Calculated properties

HSE06 hybrid DFT gives the (0001) surface plane of francium arsenide Fr3As [P6_3/mmc, no. 194] (film thickness 22.7 Å) a DOS near EF (about ±0.2 eV) of 0.544 states/eV per atom. HISS predicts that the (010) surface of Sr3PdP4 [Immm] (13.6 Å film) has a DOS near EF (about ±0.2 eV) of 0.256 states/eV per atom. DFT (PBEsol) gives intermetallic SrLaGa2 [P2_1/m, no. 11] a DOS near EF (about ±0.2 eV) of 0.710 states/eV per atom, a G_VRH of 21.24 GPa, an E_Hill of 53.85 GPa, a Poisson's ratio (Voigt–Reuss–Hill average) of 0.268, a polycrystalline P-wave velocity of 3.536 km s⁻¹ and a transverse sound velocity vt of the polycrystalline aggregate of 1.992 km s⁻¹. HISS predicts that intermetallic PtPdZn4(100) [C2/m, no. 12] (film thickness 4.1 Å) has a DOS near EF (about ±0.2 eV) of 0.314 states/eV per atom. DFT (PBEsol) gives the (11-20) surface of V4AuAlC2 [P-6m2] (5.8 Å film) a DOS near EF (about ±0.2 eV) of 0.823 states/eV per atom. DFT-LDA predicts that intermetallic BaYIn2 [P4/mmm, no. 123] has a DOS near EF (about ±0.2 eV) of 0.725 states/eV per atom and an average vF of 4.178 10⁵ m/s. DFT (PBEsol) predicts that In5Te2SeS2 [R-3m, no. 166] (remark: doubtful) has a DOS near EF (about ±0.2 eV) of 0.416 states/eV per atom. mBEEF predicts that Pt3S4Te2(110) [C2/m, no. 12] (film thickness 11.3 Å) has a DOS near EF (about ±0.2 eV) of 0.344 states/eV per atom. DFT (PBEsol) gives intermetallic NbPt2Pd6 [C2/m, no. 12] a DOS near EF (about ±0.2 eV) of 0.855 states/eV per atom. DFT (PBEsol) gives intermetallic LuAu3(100) [Pmmn, no. 59] (film thickness 7.4 Å) (remark: doubtful) a DOS near EF (about ±0.2 eV) of 0.367 states/eV per atom. DFT-LDA gives the (100) surface of Ni2AuZn [Pmmn] (8.5 Å film) (remark: doubtful: the cells may differ in a second way, such as a distortion that only some of them made, so their differences needn't come from the stated change) a DOS near EF (about ±0.2 eV) of 1.051 states/eV per atom. r2SCAN meta-GGA predicts that intermetallic TaAu5(100) [C2/m, no. 12] (film thickness 11.9 Å) has a DOS near EF (about ±0.2 eV) of 0.385 states/eV per atom.